DFT results

| formula | symmetry | functional | bulk modulus [GPa] |
|---|---|---|---|
| Ti4InAlC2 | P-6m2 | PET-OMat-S (machine-learned potential) | 130 |
| orthorhombic Al3As2Sb | Imm2 | PET-MAD-S 1.6 (machine-learned potential) | 60 |